First-principles data

formula & case & functional & remark & transition level above valence band of GaN (+2/0) [eV] \\
\hline
C on Ga's site with added H near the interface of Si3N4 on the polar faces of GaN & 5.7 Å inside GaN from interface 1, Si₃N₄/GaN on the (0001) Ga face & HISS & one site in one model; the passivant doesn't stay bonded at the defect; the same calculation in HSE06 missed its lab check & 2.67 \\